Simulation summary

| compound | system | theory | remark | result |
|---|---|---|---|---|
| gaseous GaMe2(GeH3) | name: (germyl)dimethylgallium | binary-encounter-Bethe (BEB) theory on Hartree-Fock orbitals with an ωB97M-V threshold | not checked against measurements | peak total electron-impact ionization cross section 13.8 Å²; electron energy at the peak of the ionization cross section 66 eV |
| gaseous FeH2(CO) | name: carbonyldihydridoiron | ωB97M-V//ωB97X-D3(BJ) | not checked against measurements; a ground state's spin is unsure; not a one-electron transition, so may not be a spectrum's first strong band | vertical electron affinity 1.15 eV |
| gas-phase reaction YCp3(NHMe2) → YCp3 + HNMe2 | - | r²SCAN-D4//PBE0-D3(BJ) | not checked against measurements | bond dissociation enthalpy at 298 K 73.3 kJ/mol |
| O_i defect in amorphous In-Ga-Zn oxide, cation ratio In:Ga:Zn = 1:4:1 | at a site where it rests at charge 0 as a peroxide ion, with O bonded to Zn at 1.96 Å, Ga at 2.08 Å, and O bonded to Ga at 1.88 Å, Zn at 2.08 Å | HISS | a learned potential made the glass; not checked against measurements, and a related check on crystals missed; a single hole may be bound too weakly; one site in one model | effective correlation energy U -0.93 eV |